[PBE] TaW₂ (P3̄m1): theoretical VBM–CBM gap = 0.00 eV
[HSE06@PBE] SiGe₂N₄ (P2₁/m): theoretical VBM–CBM gap = 4.45 eV